{"formula": "manganese difluoride (MnF2)", "sg": "Pa-3, #205", "xc": "DFT-PBE", "ΔHf [eV atom⁻¹]": -2.30, "experiment": "MnF2 (P42/mnm): formation enthalpy -2.73 eV/atom (single crystal, 298 K)"}
{"formula": "Cs2BeMn2Se4", "sg": "P42/nnm", "xc": "DFT (r2SCAN)", "E(lowest non-altermagnetic order) − E(lowest altermagnetic order) [meV per magnetic atom]": 0.0, "avg. altermagnetic splitting ΔE_avg [eV]": 0.085, "max. AM spin splitting [eV]": 0.49}